interstitial O in amorphous InGaZnO4 (cooled at 3 K/ps), at a site where it rests at charge 0 as a peroxide ion, with O bonded to Ga at 2.04 Å, Zn at 2.13 Å, In at 2.27 Å, and O bonded to In at 2.16 Å, In at 2.20 Å by HSE (remark: a learned potential made the glass; not checked against measurements, and a related check on crystals missed; a single hole may be bound too weakly; one site in one model; includes a lasting rearrangement of the glass) → effective Hubbard correlation energy U of the defect -1.17 eV